DFT results

formula  symmetry  case  functional  remark  defect formation energy [eV]
SnCdSeTe  R3m  neutral Sn-on-Te antisite, 28-atom cell, from the pure elements  PET-OMAD-S (machine-learned potential)  -  1.3
WMo<sub>3</sub>Se<sub>3</sub>S<sub>3</sub>Te<sub>2</sub>  Pm  neutral vacancy on the tellurium sublattice (next to 1 Mo and 2 W), 24-atom cell, from the pure elements  optB88-vdW  doubtful: it includes the strain energy of another functional's geometry  1.6
Hf<sub>3</sub>TiO<sub>8</sub>  I-42m  neutral hydrogen at an interstitial site, 24-atom cell, from the pure elements  SevenNet-l3i5 (machine-learned potential)  -  1.6
Hf<sub>5</sub>C<sub>3</sub>N<sub>2</sub>  R-3m  neutral vacancy on the carbon sublattice (site 2 of 2), 30-atom cell, from the pure elements  r2SCAN meta-GGA  -  1.8